Calculated properties

formula, space group, system, functional, remark, electron affinity [eV], lab value
Ge3SSeTe (010) surface, #8, 4.0 Å thick film, rev-vdW-DF2, -, 4.28, -
Ge (001) surface, #96, 7.0 Å film with H-terminated surfaces, PBEsol, -, 3.67, -
cadmium zinc selenide (CdZn2Se3), #156, "(11-20) slab, 8.3 Å thick film", PBE+D3(BJ), -, 4.14, -
GeSb2Se2Te2, -, sheet, LDA, doubtful, 4.35, -
SnSi2Ge3, Imm2, "(010) surface, 12.1 Å film, hydrogen-capped", PBE0@PBE, -, 2.96, -
hafnium oxide (HfO2), -, "(001) film, film thickness ~8 Å", HSE06@PBE, -, 1.71, -
Al2PAs, R3m, "(11-20) surface, 9.9 Å film", LDA, -, 4.76, -
BaCl2, -, "(110) film, about 10 Å thick", PBE, -, 1.44, -
AlGaAsSb (11-20) surface, #156, 6.3 Å thick film, PBE, -, 4.59, -
GeSi5, I-4m2, "(100) surface, 5.8 Å film, hydrogen-capped", PBEsol, -, 3.40, -
Sb4SeTe5, P2/m, "sheet, 3 layers", RPBE+D3, -, 4.04, -
GaIn4As4Sb (11-20) surface, #160, 4.3 Å thick film, LAK, -, 3.49, -
scandium nitride (ScN), -, "(001) film, ca. 14 Å thick, outermost scandium exchanged for indium", PBEsol, -, 4.03, -
3R-MoS2, -, "sheet, 3L", PBE+D3(BJ), doubtful, 4.31, MoS2 (P63/mmc): electron affinity 4 eV
In3P2As (11-20) surface, #156, 6.3 Å thick film, LDA, -, 4.79, -
PbSnOF2, Pmmn, "(100) surface, 15.9 Å film", PBEsol, -, 3.56, -